[LDA] TiAu4Al3 (space group #123): enthalpy of formation = -0.4 eV/atom
[r2SCAN] La5YO9 (space group #157): enthalpy of formation = -3.7 eV/atom